Calculated properties

With r2SCAN, we obtain for RbTaWO6 (Ima2, #46) a Bader partial charge averaged over Rb sites of 0.92 e, a Bader partial charge averaged over Ta sites of 3.07 e, a Bader partial charge averaged over W sites of 3.16 e and a Bader partial charge averaged over O sites of -1.19 e.